Computed values

| compound | space group | system | method | remark | result | observed |
|---|---|---|---|---|---|---|
| HfCoSi | - | film with its surfaces parallel to the (110) planes, roughly 8 angstroms thick, using the ordered phase's crystallographic axes, outermost cobalt atoms replaced by platinum | DFT (PBE) | - | electronic density of states near the Fermi level (within about 0.2 eV) 0.760 states/eV per atom | - |
| cobaltic fluoride (CoF3) | R-3c | (10-10)-oriented surface, 5.9 Å thick | PBE+U | not the ground state | electron affinity 6.52 eV | - |
| rhombohedral dibismuth triselenide | - | Cl(Se) (3-fold site), biaxial ε∥ = -1% on (0001), 16.7% Cl | PBE+D3(BJ) | - | unit-cell parameter a 4.104 Å; cell parameter along the c axis 29.00 Å; average of the 3 shortest interatomic distances from the doping site 2.903 Å; relative change in mean atomic volume 1.329 % | - |
| γ-TiCu(110) | - | 6.6 Å thick | DFT (PBE) | - | electron work function 4.26 eV | - |
| α-Sn | Fd-3m | (110) surface, 9.4 Å film, hydrogen-capped | PBEsol+D3(BJ) | - | IP 4.44 eV | - |
| GaAl2N3 | Cm | neutral v(N) (site 1 of 6), 36-site supercell, all Δμ = 0 relative to the elemental phases | SevenNet-l3i5 (machine-learned potential) | - | energy of formation 4.43 eV | - |
| In3GaP2Sb2 | Fmm2 | - | DFT (PBEsol) | - | atomic volume 28.2 Å³ per atom | - |
| MoTaSTe3 | P3m1 | Bi(Te) (site 3 of 3), dopant: Bi, 8.33% | PBE+D3(BJ) | - | unit-cell parameter a 3.456 Å; cell parameter along the c axis 13.31 Å; average of the 3 shortest interatomic distances from the doping site 2.906 Å; relative change in mean atomic volume -0.383 % | - |
| Nb2C | P-3m1 | - | PET-OMat-S (machine-learned potential) | - | atomic volume 14.3 Å³ per atom | - |
| NbPtSSe3 | P3m1 | - | GFN1-xTB (tight binding) | - | electronic density of states near the Fermi level (within about 0.4 eV) 1.000 states/eV per atom | - |
| gallium orthoniobate (GaNbO4) | Cmmm | (010)-oriented surface, 10.0 Å thick | HSE06@PBE | - | electron affinity 4.78 eV | - |
| LaNiBP | P4/nmm | - | r2SCAN meta-GGA | - | electronic density of states near the Fermi level (within about 0.2 eV) 0.303 states/eV per atom | - |
| BaSr2HfTi2O9 | P-3m1 | - | SevenNet-l3i5 (machine-learned potential) | - | K0 162 GPa | - |
| WMoGe2Si2(110) | P4mm | 9.3 Å thick | r2SCAN meta-GGA | doubtful: it includes the strain energy of another functional's geometry | surface energy γ 2.10 J/m2 | - |
| Ti2NbCN2 | Immm | - | DFT (PBEsol) | - | unit-cell parameter a 3.030 Å; b-axis lattice constant 4.297 Å; cell parameter along the c axis 9.130 Å; density 6.388 g cm⁻³; mean nearest-neighbour distance 2.130 Å; shortest interatomic distance 2.125 Å | - |
| NiIn2 | Fm-3m | - | DFT (PBEsol) | - | electronic density of states near the Fermi level (within about 0.4 eV) 0.458 states/eV per atom | - |
| Ag3Au2InSn2 | Pm | Pd(Ag) (12-fold site), dopant: Pd, 16.7% | LAK | doubtful | electronic density of states near the Fermi level (within about 0.4 eV) 0.328 states/eV per atom | - |
| AgCu | P4/nmm | Cd(Cu), dopant: Cd, 25% | AM05 | - | electronic density of states near the Fermi level (within about 0.4 eV) 0.285 states/eV per atom | - |
| NbMoS4 | P-3m1 | - | r2SCAN meta-GGA | doubtful | electronic density of states near the Fermi level (within about 0.4 eV) 0.342 states/eV per atom | - |
| Ga2NAs | P3m1 | (11-20) surface, 3.6 Å film | DFT (PBE) | - | mean nearest-neighbour distance 2.003 Å; z_max − z_min of the slab's atomic positions 2.905 Å; shortest interatomic distance 1.861 Å | - |
| beta-Si3N4 | P63/m | C substituting for N (site 1 of 2), 1 in 16 | PBE0@PBE | - | calculated maximum bandgap in the neighbourhood of the Fermi energy 2.464 eV; calculated E_LUMO − E_HOMO 2.381 eV; total spin moment per cell 1 μB; maximum local spin moment 0.227 μB | undoped Si3N4 (amorphous): band gap = 5.0 eV (298 K) |
| Sr3ZrTi2O9 | P-3m1 | - | MACE-MPA-0+D3(BJ) (machine-learned potential) | - | G_Hill 100.5 GPa; Hill Young's modulus EH 251.8 GPa; c11 304.2 GPa; c12 104.1 GPa; c13 108.4 GPa; c33 277.3 GPa | - |
| zinc-blende GaSb | F-43m | neutral Ga-on-Sb antisite, 32-atom cell | DFT (PBE) | - | avg. 1NN radial relaxation around the defect (+ outward, − inward) -0.201 Å; displacement d_max of the most displaced host atom 0.201 Å | - |
| ditantalum pentoxide (Ta2O5) | Cmmm | (010)-oriented surface, 6.6 Å thick | RPBE | - | electron affinity 3.51 eV | Ta2O5 (phase not stated): electron affinity = 3.3 eV |
| InGaNAs | R3m | - | DFT (PBE) | - | ΔHf -0.07 eV/atom | - |
| HfWO5 | Pm | neutral O vacancy (site 5 of 5), 28-atom cell | DFT (PBEsol) | doubtful: the average over energy may be far from the value at the Fermi level itself, and can even change the other way | electronic density of states near the Fermi level (within about 0.4 eV) 0.132 states/eV per atom | - |
| rhombohedral K2Sn2O3 | - | - | DFT-LDA | - | calculated band gap 0.76 eV | - |
| YCuAs2 | P4/nmm | - | DFT (PBEsol) | - | electronic density of states near the Fermi level (within about 0.4 eV) 0.243 states/eV per atom | - |
| W3GeSi5(100) | Fmm2 | 4.6 Å thick | DFT (PBE) | - | electronic density of states near the Fermi level (within about 0.2 eV) 0.737 states/eV per atom | - |
| VTiTaC3(110) | I4mm | 4.3 Å thick | DFT (PBE) | - | calculated band gap 0.00 eV | - |
| Li4Zn4As3P | P-43m | - | DFT (PBE) | - | unit-cell parameter a 5.917 Å | - |
| In2AlAs2Sb | Imm2 | - | SevenNet-l3i5 (machine-learned potential) | - | K0 50 GPa | - |